Q: What does optB88-vdW//r²SCAN+rVV10 give for the reaction O-H* + TiCl4 → O-TiCl3* + HCl at a full inhibitor layer of acetic acid (bound by AcOH + OH* → C2H3O2* + H2O; 3.4 per nm²) on amorphous SiO2 with 4.1 OH per nm² (1.45 nm² cell) (remark: not checked against measurements; one patch of a glass that a learned potential made; the slab has a lower form)?
A: The energy of the transition state with respect to the separated reactants is 0.54 eV, the transition-state energy relative to the adsorbed state is 1.42 eV, the ΔE_rxn (separated reactants → adsorbed products) is -0.07 eV and the net reaction energy with reactants and products at infinite separation is 0.13 eV.

Task: estimate the r²SCAN+rVV10 result for the reaction N-H* + Ru(EtCp)(dmpd) → N-Ru(EtCp)* + Hdmpd (Ru(EtCp)(dmpd) = (2,4-dimethylpentadienyl)(ethylcyclopentadienyl)ruthenium) at a full inhibitor layer of butanal (bound by butanal → C4H8O*; 0.9 per nm²) on a-Si3N4 with an areal density of 4.3 per nm² for NH2 and 4.3 per nm² for NH (1.16 nm² cell) (remark: not checked against measurements; from a constrained structure, not a true saddle; its edge-sharing tetrahedra may be unusually reactive; one patch of a glass that a learned potential made; the slab has a lower form).
Answer: energy of the transition state with respect to the separated reactants 0.52 eV and increase in TS energy caused by the inhibitor, relative to the uninhibited surface, each at its best site 0.21 eV

Q: What does rev-vdW-DF2//r²SCAN+rVV10 give for the reaction Mo(NtBu)2(NMe2)2 → Mo(NtBu)2(NMe2)* + NMe2* (Mo(NtBu)2(NMe2)2 = bis(tert-butylimido)bis(dimethylamido)molybdenum) at a full inhibitor layer of trimethoxy(propyl)silane (bound by Si(nPr)(OMe)3 → SiC5H13O2* + CH2O* + ½ H2; 2.0 per nm²), less one molecule per cell, on bare W(110) (1.48 nm² cell) (remark: not checked against measurements; a higher saddle may lie on the way; an unconfirmed saddle; the reference layer relaxed to a lower form)?
A: The energy of the transition state with respect to the separated reactants is -0.91 eV, the transition-state energy relative to the adsorbed state is 0.44 eV and the increase in TS energy caused by the inhibitor, relative to the uninhibited surface, each at its best site is 3.84 eV.

Task: estimate the optB88-vdW//r²SCAN+rVV10 result for the reaction Hf(OtBu)4 → C16H35HfO4* + H* (by C-H scission; Hf(OtBu)4 = tetrakis(tert-butoxo)hafnium) at a full inhibitor layer of butanal (bound by butanal → C4H7O* + ½ H2; 3.8 per nm²) on Ru (0001), bare (1.57 nm² cell) (remark: not checked against measurements; the inhibitors move aside, over an unknown barrier).
Answer: energy of the transition state with respect to the separated reactants 0.48 eV, transition-state energy relative to the adsorbed state 1.86 eV, increase in TS energy caused by the inhibitor, relative to the uninhibited surface, each at its best site 2.19 eV and ΔE_rxn (separated reactants → adsorbed products) 0.39 eV

Q: What does HSE06-D3(BJ)//r²SCAN+rVV10 give for the reaction O-H* + MoO2Cl2 → O-MoO2Cl* + HCl at a full inhibitor layer of 1-octanethiol (bound by OctSH + OH* → C8H17S* + H2O; 4.5 per nm²), less one molecule per cell, on amorphous Al2O3 with 7.2 OH per nm² (1.11 nm² cell) (remark: not checked against measurements; one patch of a glass that a learned potential made; the slab has a lower form)?
A: The energy of the transition state with respect to the separated reactants is -0.25 eV, the transition-state energy relative to the adsorbed state is 1.08 eV and the net reaction energy with reactants and products at infinite separation is -0.02 eV.

Q: What does optB88-vdW//r²SCAN+rVV10 give for the reaction [C4H4N]* + Hf(NMe2)4 → NMe2* + [C4H4N]Hf(NMe2)3 (Hf(NMe2)4 = tetrakis(dimethylamido)hafnium) at a full inhibitor layer of pyrrole (bound by pyrrole + OH* → C4H4N* + H2O; 3.3 per nm²) on a-HfO2 with a surface OH coverage of 6.7 per nm² (1.19 nm² cell) (remark: not checked against measurements; from a constrained structure, not a true saddle; one patch of a glass that a learned potential made; the constraint may raise the top)?
A: The energy of the transition state with respect to the separated reactants is 0.18 eV and the transition-state energy relative to the adsorbed state is 1.43 eV.

Task: estimate the optB88-vdW//r²SCAN+rVV10 result for the reaction [C6H6N]* + TaCl5 → Cl* + [C6H6N]TaCl4 at a full inhibitor layer of aniline (bound by aniline → C6H6N* + ½ H2; 5.4 per nm²) on bare Cu(111) (1.48 nm² cell) (remark: not checked against measurements; a lower path may exist; an inhibitor lifts off the surface, over an unknown barrier; the top may be a constrained point on the way into the layer).
Answer: energy of the transition state with respect to the separated reactants 5.89 eV

Task: estimate the rev-vdW-DF2//r²SCAN+rVV10 result for the reaction N-H* + butanal → N-(butanal·H)* on AlN(0001), with NH2 on three in four of the top Al atoms and NH3 on the rest (1.00 nm² cell) (remark: r2SCAN+rVV10 missed its lab check on barriers; the polar slab has an unscreened field).
Answer: energy of the transition state with respect to the separated reactants 0.26 eV